DFT results

Ge(100)-(2×1), with one F on each dimer atom, etch step F2(g) → F (on a further Ge and a further Ge) + F (on the site's neighbour Ge), with the surface's Ge-Ge parted (the first reaction of F2 near the Ge-Ge back bond of (*Ge)2(*GeF)GeF), 1.28 nm² cell | r2SCAN+rVV10 | TS bond distance of the F–F bond cleaved in the reaction: 1.44 Å